Simulation summary

We ran r2SCAN meta-GGA on InLa3Ni8 in R3m, no. 160 and found that its CIELAB lightness L* is 79, its CIELAB red-green coordinate a* is 1, its CIELAB b* is 3 and its colour coordinate C* (CIELAB) is 3.

We ran r2SCAN meta-GGA on PdRh2Zn9 in P4/mmm, no. 123 and found that its CIELAB lightness L* is 78, its CIELAB red-green coordinate a* is 10, its CIELAB b* is 17 and its colour coordinate C* (CIELAB) is 20.

We ran r2SCAN meta-GGA on OP4Sc5 in I4, no. 79 and found that its CIELAB lightness L* is 67, its CIELAB red-green coordinate a* is 0.00, its CIELAB b* is -1 and its colour coordinate C* (CIELAB) is 1.

When Ga4Mg2NiPd in Amm2, no. 38 is calculated with r2SCAN meta-GGA, the CIELAB lightness L* is 79, the CIELAB red-green coordinate a* is 3, the CIELAB b* is -2 and the colour coordinate C* (CIELAB) is 3.